First-principles data

## otherwise clean Si(001)-2×1 under +3.0% in-plane strain, reaction SiH2* → SiH* + H* (decomposition of an adsorbed fragment; the group's H moves to a surface Si atom that is two bonds from its site) bridging the two atoms of one dimer (Si and Si), 2.51 nm² cell
r2SCAN+rVV10 results
remark: a bare dimer is flat rather than buckled in some state; on this stretched face a flat dimer may be lower; the path was followed in a higher electronic state
new H-Si bond length in the product: 1.49 Å